Simulation summary

Cu (space group Fm-3m), adsorbed H* on the (100) facet, unreconstructed, with the step along [011], on the vicinal (9 -1 1) surface with terraces 11.4 Å wide, one H per 7.6 Å of step, with H at the step, bonded to 1 Cu of the step's edge and 2 Cu of the step's foot
functional: PBEsol
remark: not checked against measurements
E − E(most stable terrace site): 0.10 eV